{"formula": "rhodium aluminide", "sg": "Pm3̄m, cubic", "case": "V_Al–Cl complex", "xc": "PBEsol on rescaled r²SCAN geometries", "remark": "not checked against measurements; the small cell strains the interstitial, raising its energy", "log₁₀(N_vac/N_host) for a trapped Cl fraction of 0.5 at T = 100 °C": -61.5, "log₁₀(N_vac/N_host) for a trapped Cl fraction of 0.5 at T = 400 °C": -34.2, "log₁₀(N_vac/N_host) for a trapped Cl fraction of 0.5 at T = 800 °C": -21.5}
{"formula": "platinum dialuminide", "sg": "Fm3̄m, cubic", "case": "V_Al–Cl complex", "xc": "PBEsol on rescaled r²SCAN geometries", "remark": "not checked against measurements; a lower, broken-up form of the interstitial isn't counted", "log₁₀(N_vac/N_host) for a trapped Cl fraction of 0.5 at T = 100 °C": -33.5, "log₁₀(N_vac/N_host) for a trapped Cl fraction of 0.5 at T = 400 °C": -18.1, "log₁₀(N_vac/N_host) for a trapped Cl fraction of 0.5 at T = 800 °C": -10.9}
{"formula": "scandium trialuminide", "sg": "Pm3̄m, cubic", "case": "V_Al–Cl complex", "xc": "r²SCAN+rVV10 on rescaled r²SCAN geometries", "remark": "not checked against measurements", "log₁₀(N_vac/N_host) for a trapped Cl fraction of 0.5 at T = 100 °C": -48.0, "log₁₀(N_vac/N_host) for a trapped Cl fraction of 0.5 at T = 400 °C": -27.0, "log₁₀(N_vac/N_host) for a trapped Cl fraction of 0.5 at T = 800 °C": -17.2}
{"formula": "trinickel aluminide", "sg": "Pm3̄m, cubic", "case": "V_Al–Cl complex", "xc": "DFT-r2SCAN", "remark": "not checked against measurements; run without spin, though r2SCAN would give the crystal moments; the small cell strains the interstitial, raising its energy", "log₁₀(N_vac/N_host) for a trapped Cl fraction of 0.5 at T = 100 °C": -52.9, "log₁₀(N_vac/N_host) for a trapped Cl fraction of 0.5 at T = 400 °C": -30.0, "log₁₀(N_vac/N_host) for a trapped Cl fraction of 0.5 at T = 800 °C": -19.3}
{"formula": "NiAl", "sg": "Pm-3m", "case": "Cl trapped at a vacancy of Al", "xc": "PBEsol on rescaled r²SCAN geometries", "remark": "not checked against measurements; the small cell strains the interstitial, raising its energy; the lone vacancy reconstructs, with one Ni atom moved from its own site to a site of Al", "log₁₀(N_vac/N_host) for a trapped Cl fraction of 0.5 at T = 100 °C": -52.0, "log₁₀(N_vac/N_host) for a trapped Cl fraction of 0.5 at T = 400 °C": -28.9, "log₁₀(N_vac/N_host) for a trapped Cl fraction of 0.5 at T = 800 °C": -18.2}
{"formula": "RuSi", "sg": "Pm-3m", "case": "Cl trapped at a vacancy of Ru", "xc": "RPBE on rescaled r²SCAN geometries", "remark": "not checked against measurements; the small cell strains the interstitial, raising its energy", "log₁₀(N_vac/N_host) for a trapped Cl fraction of 0.5 at T = 100 °C": -60.6, "log₁₀(N_vac/N_host) for a trapped Cl fraction of 0.5 at T = 400 °C": -34.3, "log₁₀(N_vac/N_host) for a trapped Cl fraction of 0.5 at T = 800 °C": -22.1}
{"formula": "titanium mononitride", "sg": "Fm3̄m, cubic", "case": "V_Ti–Cl complex", "xc": "DFT-r2SCAN", "remark": "not checked against measurements; the small cell strains the interstitial, raising its energy", "log₁₀(N_vac/N_host) for a trapped Cl fraction of 0.5 at T = 100 °C": -35.9, "log₁₀(N_vac/N_host) for a trapped Cl fraction of 0.5 at T = 400 °C": -19.8, "log₁₀(N_vac/N_host) for a trapped Cl fraction of 0.5 at T = 800 °C": -12.4}